First-principles data

compound, symmetry, case, theory, remark, result
wurtzite ZnO, -, "Ti-for-Zn substitution (TiZn), energetically preferred configuration in each charge state", HSE06, not checked against measurements, "lowest eigenvalue of the elastic dipole tensor in charge state +2, with the Fermi level at the VBM (positive for lattice expansion) 5.0 eV; middle eigenvalue of the elastic dipole tensor, charge state +2, EF at the valence band maximum (positive for lattice expansion) 8.0 eV; elastic dipole tensor, max. principal value (q = +2, EF at VBM, > 0 for expansion) 8.0 eV"
amorphous InGaZnO4, -, "In atom (with a share of the trapped electrons; neighbours O at 2.13, 2.15 and 2.18 Å; nearest metal Ga at 2.95 Å; 4.61 Å from the defect) at interstitial H (charge -1; as a hydroxyl; nearest metals Ga at 2.2 Å, Ga at 2.5 Å, Ga at 2.7 Å, Zn at 2.8 Å and In at 3.0 Å)", LAK ΔSCF on r2SCAN geometries, "not checked against measurements; a learned potential made the glass; metals trap two of the electrons, and in HSE06 such forms are almost never as stable as charge +1; includes a lasting rearrangement of the glass; without the cell's charged background, about 0.2 eV higher per unit of positive charge", In 3d core-level binding energy shift relative to the In average in the defect-free film -0.36 eV
amorphous Si3N4 surface with 4.3 F atoms and 4.3 NH groups per nm², -, "reaction Ru(tmm)(CO)3 → Ru(tmm)(CO)2* + CO (Ru(tmm)(CO)3 = tricarbonyl(trimethylenemethane)ruthenium), supercell area of 1.16 nm²", HSE06-D3(BJ)//r2SCAN+rVV10, r2SCAN+rVV10 missed its lab check on barriers; its edge-sharing tetrahedra may be unusually reactive; one patch of a glass that a learned potential made; the slab has a lower form, surface reaction barrier starting from the adsorbed state 1.99 eV; ΔE‡ relative to the separated reactants 1.22 eV
cubic TiSrO3, "Pm-3m, cubic", "Na at an interstitial site (Na(i)), Δμi = 0 for all elements, relative to the elemental phases", rev-vdW-DF2 with HSE06 band edges, a lower state may be missing; not checked against measurements, defect formation energy E^f for a mid-gap Fermi level 1.80 eV; equilibrium charge state for a mid-gap Fermi level 1 e
V_O near the a-HfO2/a-InGa3Zn2O8 interface, -, "0.7 Å into the amorphous InGa3Zn2O8 from interface 1, total charge 0, reaction: the O vacancy + H2 → 2 H on its cations", HISS, one path at one site in one model; an end point may not be fully relaxed; may include a change elsewhere in the stack; not checked against measurements, energy change from the isolated neutral site and gaseous H2 to the initial state 0.30 eV; ΔETS vs. neutral site + H2(g) 1.86 eV
monoclinic HfO2, P21/c, "Mg on Hf's site, with the pure elements as reservoirs", r2SCAN with HSE06 band edges, not checked against measurements, defect formation energy E^f for a mid-gap Fermi level 4.34 eV; equilibrium charge state for a mid-gap Fermi level -2 e
barium–lead neutral-atom pair in isolation, -, "lowest electronic state found, relative to the separated-atom limit", scalar-relativistic Hartree-Fock, not checked against measurements, two-body interaction energy at 0.4 Å separation 9543.3 eV; two-body interaction energy at 0.45 Å separation 6726.2 eV; two-body interaction energy at 0.5 Å separation 4901.9 eV; two-body interaction energy at 0.6 Å separation 2737.1 eV; two-body interaction energy at 0.7 Å separation 1603.6 eV; two-body interaction energy at 0.8 Å separation 989.6 eV
gas-phase ion-pair formation e⁻ + TiH(NHMe)3 → Ti(NHMe)3⁺ + H⁻ + e⁻, -, -, PBE0-D3(BJ)//ωB97X-D3(BJ), not checked against measurements, thermodynamic threshold (T = 0 K) 7.83 eV
diamond cubic Si, Fd-3m, interstitial Na, HSE06, a lower state may be missing; this method missed its lab check, highest stable defect charge state 1 e; lowest stable charge state 0.00 e
amorphous indium gallium zinc oxide with an atomic ratio of In:Ga:Zn = 2:1:1, -, "In atom (bonded to 5 O; 3.30 Å from the defect) at interstitial H (charge -1; as H on metal; nearest metals Zn at 1.7 Å, Zn at 1.7 Å, In at 2.5 Å, Ga at 3.0 Å and Zn at 3.2 Å)", LAK on r2SCAN geometries, "such values missed their lab check, which had only other elements; a learned potential made the glass; usually not the lowest form at this charge", ¹¹⁵In C_Q 275 MHz
hydrogenated amorphous carbon (a-C:H) with 36% H (modelled as C96H54), -, "reaction C=C + H2O → C(OH)-CH of one molecule with one C=C bond, at one 1.34 Å bond picked as typical, with the attacked C bonded to 1 H and 2 C, and the double bond's other C to 3 C at angles of 117° and 126° to the bond", r2SCAN+rVV10, the glass is a bond-switching model, ZPE correction to the energy of the reactant complex (relative to the isolated molecule and pristine glass) 0.09 eV; ZPE(TS) − ZPE(free gas) − ZPE(empty glass) -0.01 eV; ΔE_ZPE for the reaction (starting from the free gas and the empty glass) 0.19 eV
amorphous Al2O3 with 7.2 OH per 100 Å² of surface, -, "reaction MoCl5 → MoCl4* + Cl* at a full inhibitor layer of (dimethylamino)dimethyl(octyl)silane (bound by SiMe2(nOct)(NMe2) + H* → SiC10H23* + C2H7N; 2.7 per nm²), less one molecule per cell,, supercell area 1.11 nm², p_gas = 10 Pa", transition-state theory on r2SCAN+rVV10, "not checked against measurements; energies may be too low, as the slab itself rearranged; from a constrained structure, not a true saddle; one patch of a glass that a learned potential made; the slab has a lower form; the top may be a constrained point on the way into the layer; with estimated vibrations", "log₁₀ of the Arrhenius prefactor for the surface reaction starting from the adsorbed state, in s⁻¹, at 400 °C 11.0; common logarithm of the forward reaction rate coefficient (per second, from the adsorbed state) at 400 °C 9.3"
"Y-doped m-ZrO2 (P21/c), 18.8 cat% Y, with 4.69% compensating O vacancies", -, "fully relaxed Zr26Y6O61 supercell, one special quasi-random structure", LDA, -, pseudocubic short-axis length 5.157 Å; bpc (apc ≤ bpc ≤ cpc) 5.186 Å; long-axis lattice parameter of the pseudocubic cell 5.283 Å
MoBr2* dissociation to MoBr* and Br* on the Mo/N termination of β-Mo2N(001), -, -, harmonic transition-state theory on r2SCAN+rVV10//rev-vdW-DF2, the same calculation in rev-vdW-DF2 missed its lab check on barriers, "log10 kf(200 °C) in s⁻¹ 9.2; log10 kf(300 °C) in s⁻¹ 9.8; log10 kf(400 °C) in s⁻¹ 10.2; log10(k_rev/s⁻¹) at 300 °C, per site at unit coverages 10.5"
an isolated pair of neutral Fe and In atoms, -, lowest electronic state found, scalar-relativistic r2SCAN, -, ε_HOMO(R = 0.7 Å) -4.85 eV; ε_HOMO(R = 0.8 Å) -4.83 eV; ε_HOMO(R = 0.9 Å) -4.84 eV; ε_HOMO(R = 1 Å) -5.29 eV; ε_HOMO(R = 1.1 Å) -5.48 eV; ε_HOMO(R = 1.2 Å) -4.56 eV
"imidazole adsorbed on 4H-SiC(0001), with one OH on each top Si atom", -, "coverage 1.02 × 10¹⁴ cm⁻², molecular state", HSE06-D3//r2SCAN+rVV10, not checked against measurements; an idealized termination, "E_slab+ads − E_slab − E_ads,free -0.50 eV"
amorphous indium gallium zinc oxide with an atomic ratio of In:Ga:Zn = 1:4:1, -, "Ga atom (bonded to 4 O at 1.81 to 1.89 Å) (the lower in coupling of 2 such), melt-quench model no. 2, without defects", HSE06 on r2SCAN geometries, such values missed their lab check; a learned potential made the glass, gallium-71 quadrupolar coupling C_Q -14.4 MHz
bare C54-TiSi2(001), -, "surface Ti atom (bonded to 8 Si, and to I of the adsorbate; 0.1 Å above the adsorbate-free surface's top heavy atom; one of 2 alike) beside reacted SiH2I2 (split into SiH2 (on Si and Ti) and 2 × I (on Ti)), coverage 0.64 per nm²", r2SCAN ΔSCF on r2SCAN+rVV10 geometries, "its lab check passed, but had no case like this; the thin slab distorts; the surface is metastable, as it has a lower form; other products may be lower", ΔEB(Ti 2p3/2) relative to the substrate line 0.72 eV; ΔBE_initial(Ti 2p3/2) vs. substrate peak 1.01 eV; final-state term of ΔEB(Ti 2p3/2) relative to the substrate peak -0.29 eV
α-cristobalite SiO2(101) surface with 4.9 single silanol groups per nm², -, "surface O atom (bonded to Si, and to Ga of the adsorbate; 0.3 Å below the adsorbate-free surface's top heavy atom) beside the adsorbed product of the step O-H* + GaMe3 → O-GaMe2* + CH4, at a coverage of 0.61/nm²", HSE06 ΔSCF on r2SCAN+rVV10 geometries, "its lab check passed, but had no case like this; the product may have lower forms", O 1s core-electron binding energy (CEBE) from the adsorbate-free substrate's vacuum level on a scale anchored to one measured line 536.36 eV; ΔEB(O 1s) relative to the substrate line -1.59 eV
rhodium–hafnium neutral-atom pair in isolation, -, "lowest electronic state found, relative to the separated-atom limit", scalar-relativistic CCSD(T), "not checked against measurements; lacks spin-orbit coupling, which matters here; less sure, as one determinant describes the pair poorly", two-body interaction energy at 1.2 Å separation 75.18 eV
rutile TiO2 with 1 Sc for Ti and 1 V for Ti in 8 formula units, -, "lowest arrangement found, stress-free, space group P1, the ideal rutile cell's axes a ≤ b", PBEsol, the same calculation in PBEsol on the r2SCAN+rVV10 structure missed its lab check, optical dielectric constant ε_opt (E ∥ a) 6.58; optical dielectric constant along the b axis 6.56; high-frequency dielectric constant along c 7.89
PtAl, P213, "randomly placed Pt vacancies, 6.2 per 100 lattice sites, or 12% of the Pt sites", PBEsol, -, "electronic density of states at the Fermi energy, N(EF) 0.23 states/(eV atom)"
gaseous Si2F6, -, name: hexafluorodisilane, PBE0-D3(BJ)//ωB97X-D3(BJ), -, vertical IE 12.77 eV; ionization energy (adiabatic) 11.36 eV
sinoite (Si2N2O), -, "Fe-for-Si substitution (FeSi), energetically preferred configuration in each charge state", HSE06, not checked against measurements, "relaxation volume at charge -2, Fermi level at the top of the valence band 15.4 Å3; relaxation volume at charge -2, Fermi level at the bottom of the conduction band -3.2 Å3"
cyclo[C(CH2CH3)(SiI3)CHCHCHCH] adsorbed on Ru/Si-terminated CsCl-type RuSi(110), -, -, detailed balance with unit sticking on rev-vdW-DF2, this method missed its lab check on binding energies, log₁₀ of the desorption rate coefficient in s⁻¹ at 200 °C 3.9; log₁₀ of the desorption rate coefficient in s⁻¹ at 300 °C 6.4; log₁₀ of the desorption rate coefficient in s⁻¹ at 400 °C 8.1
"P42/nmc tetragonal Hf0.5Zr0.5O2, Ba on 3.12% of cation sites, compensating O vacancies on 1.56% of O sites", -, "-1% biaxial strain relative to the polar phase's (111) plane, lowest-energy orientation for this phase, one Zr16Hf15BaO63 SQS cell", LDA, "the same calculation in r2SCAN+rVV10 missed its lab check; the tetragonal cell is distorted, and is tetragonal only on average", "average low-frequency dielectric constant at constant strain 28.9; clamped out-of-plane static dielectric constant, with the fourfold axis tilted about 55° from the normal 30.6; lowest principal static dielectric constant at constant strain 25.5; intermediate principal value of the clamped static dielectric tensor 29.3; largest principal static dielectric constant at fixed strain 32.0"
a-SiCN:H with 39 at.% H (modeled as Si36N22C28H54), -, "reaction Si-H + NH3 → Si-NH2 + H2 of one molecule with one Si-H bond, at one 1.5 Å Si–H bond selected for a low transition-state energy, attacked Si coordinated by 2 H, 1 N and 1 C, leaving H by 1 Si", r2SCAN on r2SCAN+rVV10 geometries, "barely checked against measurements; the glass is a bond-switching model; probably about 0.2 eV too low, to judge by coupled cluster on molecules; the highest of 2 saddles", barrier height ΔE‡ relative to the infinitely separated molecule and glass 1.11 eV; transition-state energy above the molecule's lowest state beside the bond 1.32 eV
the gas-phase ion-pair formation e⁻ + SiFClBrI → SiFClI⁺ + Br⁻ + e⁻, -, -, ωB97M-V//ωB97X-D3(BJ), not checked against measurements, thermodynamic threshold (T = 0 K) 8.42 eV
bulk AlF3, R-3c, etch reaction AlF3(s) + 2 CH3SH(g) → AlF(SCH3)2(g) + 2 HF(g), HSE06-D3(BJ)//r2SCAN+rVV10, only r2SCAN+rVV10 has a lab check's verdict, overall reaction energy per removed atom 4.43 eV
gas-phase dissociative ionization e⁻ + EtSH → CH3CHSH⁺ + H + 2 e⁻, -, parent molecule: ethanethiol, CCSD(T)//ωB97X-D3(BJ), not checked against measurements, thermodynamic threshold (T = 0 K) 10.89 eV
gaseous SnH2Br, -, name: bromodihydridotin, binary-encounter-Bethe (BEB) theory on Hartree-Fock orbitals with an ωB97M-V threshold, not checked against measurements, 10 eV total electron ionisation (EI) cross-section 0.218 Å²; 12 eV total electron ionisation (EI) cross-section 0.729 Å²; 15 eV total electron ionisation (EI) cross-section 2.38 Å²; 20 eV total electron ionisation (EI) cross-section 4.80 Å²; 30 eV total electron ionisation (EI) cross-section 7.56 Å²; 50 eV total electron ionisation (EI) cross-section 9.08 Å²
gaseous In(NMe2)3, -, name: tris(dimethylamido)indium, ωB97M-V without VV10//ωB97X-D3(BJ), not checked against measurements, isotropic static electronic polarizability 21.3 Å3